With r²SCAN, we obtain for Mg3PAs (Pmm2, No. 25) (+3% isotropic strain within the (001) plane) a calculated direct band gap of 1.555 eV.
Calculations on CsW3O9 (P6/mmm, No. 191) with GGA-PBEsol yield a density of states within about 0.4 eV of the Fermi energy of 0.126 states/eV per atom.